Within HSE06 at r2SCAN's lattice, the complex formed by a vacancy on the N sublattice and P substituting for N in hexagonal GaN (charge state 0, Cs symmetry) is found to have a mean distance from P to 4 Ga neighbours (for the defect's P) of 2.234 Å.